ZrAgAl (space group P63/mmc), (11-20) surface, 6.8 Å film by PBEsol -> workfunction 4.55 eV
In3SeF7, neutral F vacancy (site 1 of 3) in a sheet, 33-atom cell by N12 (remark: doubtful) -> workfunction 4.23 eV
Sc$_{2}$RhGa$_{3}$(10$\bar{1}$0) surface (space group P6$_{3}$/mmc), thickness t = 13.6 Å by PBEsol -> workfunction 3.52 eV
Hf2Te (space group C2/m), (100) surface, 15.1 Å film by PBEsol -> workfunction 4.02 eV
IrRh2In3 (space group Cmmm), (010) surface, 19.7 Å film by GAM -> workfunction 4.43 eV
Mo$_{2}$IrNiGe$_{2}$(001) surface (space group P$\bar{4}$m2), thickness t = 6.3 Å by HSE06 -> workfunction 4.25 eV
ZrPtSi (space group P-62m), (10-10) surface, 9.5 Å film by r²SCAN+D3(BJ) -> workfunction 4.46 eV
TiZnBi(001) surface (space group I4/mmm), thickness t = 13.7 Å by PBEsol -> workfunction 4.17 eV
Mn$_{2}$ZnC(11$\bar{2}$0) surface (space group R3m), thickness t = 8.4 Å by LDA -> workfunction 4.16 eV
Sc$_{3}$Ir$_{2}$Co(010) surface (space group Cmmm), thickness t = 20.1 Å by r²SCAN+rVV10 -> workfunction 4.18 eV
La2ReO5 (space group I4/m), (101) surface, 9.9 Å film by PBEsol -> workfunction 3.22 eV
ZrTa$_{8}$Nb$_{2}$(001) surface (space group C2/m), thickness t = 7.1 Å by HSE06 -> workfunction 3.83 eV